Calculated properties

ordered Ti$_{1.5}$Zr$_{0.5}$BiP in P3m1 was studied in DFT (PBEsol), where its bulk modulus B$_0$ equals 115 GPa.

TaCoPt2Al4 in P4/mmm was studied in DFT (PBEsol), where its DOS within ~0.2 eV of E$_F$ equals 0.476 states/eV per atom, its spin polarisation near the Fermi level equals -5.59 %, its highest spin magnetic moment among all atomic sites equals 0.582 μB, its E$_{MCA}$ (positive: easy axis, negative: easy plane) equals -0.023 meV per atom, its E$_{MCA}$/V (easy axis positive) equals -0.263 MJ/m³ and its orbital moment m$_{orb}$ of the most strongly magnetic element equals 0.018 μB.